DFT results

Within DD-PBE0 on HSE06 geometries, a defect pair of a Sc atom occupying a Hf lattice site and the Cu interstitial (Sc$_{\mathrm{Hf}}$–Cu$_{\mathrm{i}}$) in baddeleyite-type hafnium(IV) oxide (charge -1, spin 1/2, about C1 symmetry, nucleus: Hf with 7 O at 2.09 to 2.30 Å and 1 Cu at 2.58 Å, 2.58 Å from the atom with the most spin) (remark: hardly checked against measurements for such a metal; this charge is never the stable one; the orbital term is left out, and may be large; the isotropic part lacks core polarization) is found to have a ¹⁷⁷Hf Fermi contact hyperfine interaction of 29.6 MHz and an axial part (A∥ − A$_{iso}$)/2 of the ¹⁷⁷Hf hyperfine tensor of 8.60 MHz.